Computed values

[r²SCAN] tetragonal Zn4O3S (space group I-42m): mean longitudinal polar phonon = 61 meV
[r2SCAN+rVV10 and r2SCAN] tetragonal Ga2MgTe4 (space group I-42m): mean longitudinal polar phonon = 27 meV
[r2SCAN+rVV10 and r2SCAN] orthorhombic AuLaSrTeSe2 (space group Cmcm): mean longitudinal polar phonon = 20 meV
[r2SCAN+rVV10 and r2SCAN] trigonal palladium(IV) oxide (space group P-3m1): mean longitudinal polar phonon = 77 meV
[r2SCAN+rVV10 and r2SCAN] orthorhombic Mg4Te3S (space group Pmn21): mean longitudinal polar phonon = 40 meV
[r²SCAN] monoclinic BiNaO2 (space group C2/c): mean longitudinal polar phonon = 51 meV
[r2SCAN+rVV10 and r2SCAN] Tl5Se2Br (space group I4/mcm): mean longitudinal polar phonon = 14 meV
[r2SCAN+rVV10 and r2SCAN] orthorhombic dilead trioxide (space group Cmcm): mean longitudinal polar phonon = 43 meV
[r²SCAN] SrAu2S4 (space group I41/a): mean longitudinal polar phonon = 19 meV
[r2SCAN+rVV10 and r2SCAN] monoclinic AgLaTe2 (space group P21/c): mean longitudinal polar phonon = 18 meV
[r2SCAN+rVV10 and r2SCAN] orthorhombic Al2Te2Se (space group Imm2): mean longitudinal polar phonon = 33 meV
[r2SCAN+rVV10 and r2SCAN] MgZn3Te4 (space group I-42m): mean longitudinal polar phonon = 27 meV
[r2SCAN+rVV10 and r2SCAN] tetragonal In3AgP2Se2 (space group P-4m2): mean longitudinal polar phonon = 31 meV
[r²SCAN] chalcopyrite BeGeAs2: mean longitudinal polar phonon = 36 meV
[r²SCAN] cubic lithium zinc nitride (space group F-43m): mean longitudinal polar phonon = 71 meV
[r²SCAN] MgGa2SnN4 (space group I-42m): mean longitudinal polar phonon = 85 meV
[r²SCAN] orthorhombic PrKF4 (space group Pnma): mean longitudinal polar phonon = 48 meV
[r²SCAN] cubic AgMgP (space group F-43m): mean longitudinal polar phonon = 35 meV
[r²SCAN] orthorhombic trilithium niobate (space group Pmn21): mean longitudinal polar phonon = 88 meV
[r²SCAN] AgSnO(AsO4) (space group C2/c): mean longitudinal polar phonon = 50 meV
[r²SCAN] tetragonal SrLi2GeS4 (space group I-42m): mean longitudinal polar phonon = 37 meV
[r²SCAN] monoclinic LiSb3O8 (space group P21/c): mean longitudinal polar phonon = 73 meV
[r²SCAN] α-sodium tetrathioantimonate: mean longitudinal polar phonon = 23 meV
[r²SCAN] beta-strontium carbodiimide (space group R-3m): mean longitudinal polar phonon = 48 meV
[r²SCAN] Hg2Sb2O7 (space group Fd-3m): mean longitudinal polar phonon = 55 meV
[r²SCAN] cubic HfRu2Si (space group Fm-3m): mean longitudinal polar phonon = 37 meV
[r²SCAN] Al2AsP (space group P-4m2): mean longitudinal polar phonon = 56 meV
[r²SCAN] orthorhombic NbInBa4O8 (space group Cmmm): mean longitudinal polar phonon = 58 meV
[r2SCAN+rVV10 and r2SCAN] orthorhombic Te2SeO7 (space group Pmn21): mean longitudinal polar phonon = 54 meV
[r²SCAN] Ca4Ta6O19 (space group I23): mean longitudinal polar phonon = 71 meV
[r²SCAN] cubic RhZrAs (space group F-43m): mean longitudinal polar phonon = 32 meV
[r²SCAN] Ba2IrTaO6 (space group Fm-3m): mean longitudinal polar phonon = 63 meV